First-principles data

We ran PET-OMat-S (machine-learned potential) on a (11-20)-oriented CrMnTe2 surface (P-3m1) (film 6.3 angstroms in thickness) and found that its surface energy σ is 0.51 J/m^2.
When In3Ga2P2As3 (Imm2) is calculated with GGA-PBEsol, the formation energy per atom is -0.23 eV atom⁻¹.
When a Cr-on-W substitution (Cr_W) in tungstenite (WS2) (P63/mmc) (Cr doping level: 12.5%) is calculated with rev-vdW-DF2 (remark: doubtful), the lattice parameter a is 3.157 angstrom, the c is 12.35 angstrom, the avg. dopant–NN distance (6 neighbors) is 2.337 angstrom and the ΔV/V (per-atom volumes) is -1.195 %.
When a (100)-oriented W2Mo3 surface (C2/m) (film 12.9 angstroms in thickness) is calculated with LDA, the DOS within ~0.2 eV of EF is 0.755 states/eV per atom.
When a 2D sheet of HfZrSe4 (C2/m) (thickness of 3 layers) is calculated with r2SCAN+rVV10, the E_vac − E_VBM is 5.81 eV.
When a 2D sheet of ZrSnS4 (P2/m) (1-layer) is calculated with PBE+D3(BJ), the electron affinity (EA) is 6.24 eV.
We ran MACE-MPA-0 (machine-learned potential) on a (100)-oriented T′-La2CuO4 surface (I4/mmm) (film 4.0 angstroms in thickness) and found that its surface energy σ is 0.87 J/m^2.
We ran GGA-PBE on a 2D sheet of WSeTe (P63mc) (thickness of 2 layers) (remark: doubtful) and found that its E_vac − E_VBM is 5.21 eV.